Formula & Symmetry & Method & Remark & Result \\
\hline
FeInAlF6 & C2, no. 5 & r2SCAN+U & has imaginary modes & frequency of the most unstable phonon mode -41 cm^-1; highest phonon frequency ω_max 638 cm^-1; frequency of the uppermost LO branch as q → 0 638 cm^-1 \\
CaGd2O4 & Cmcm, no. 63 & r2SCAN & has imaginary modes & frequency of the most unstable phonon mode -16 cm^-1; highest phonon frequency ω_max 582 cm^-1 \\
RbGe3NbO9 & P-6c2, no. 188 & r2SCAN & has imaginary modes & frequency of the most unstable phonon mode -15 cm^-1; highest phonon frequency ω_max 976 cm^-1 \\
AlP2O6F & C2/c, no. 15 & r2SCAN & has imaginary modes & frequency of the most unstable phonon mode -302 cm^-1; highest phonon frequency ω_max 1429 cm^-1; frequency of the uppermost LO branch as q → 0 1421 cm^-1 \\
BaBi2Ta2O9 & I4/mmm & r2SCAN & has imaginary modes & frequency of the most unstable phonon mode -82 cm^-1; highest phonon frequency ω_max 937 cm^-1; frequency of the uppermost LO branch as q → 0 791 cm^-1 \\
Na2Ba6Nb2O9(PO4)2 & P-3m1, no. 164 & r2SCAN & has imaginary modes & frequency of the most unstable phonon mode -20 cm^-1; highest phonon frequency ω_max 1139 cm^-1; frequency of the uppermost LO branch as q → 0 1139 cm^-1 \\
Ruddlesden-Popper Sr2ZrO4 & I4/mmm, no. 139 & r2SCAN & has imaginary modes & frequency of the most unstable phonon mode -126 cm^-1; highest phonon frequency ω_max 848 cm^-1; frequency of the uppermost LO branch as q → 0 738 cm^-1 \\
Ba3TiTa2O9 & P-1, no. 2 & r2SCAN+U & has imaginary modes & frequency of the most unstable phonon mode -104 cm^-1 \\